Calculated properties

Q: What does DFT-r2SCAN give for Zr diffusion along the Σ11 (113)[1-10] symmetric tilt grain boundary in fcc Rh (remark: this method missed its lab check)?
A: The energy barrier for migration along [1-10] of the pair formed by Zr on a Rh site and a Rh vacancy is 1.65 eV and the energy barrier for migration along [33-2] of the pair formed by Zr on a Rh site and a Rh vacancy is 2.39 eV.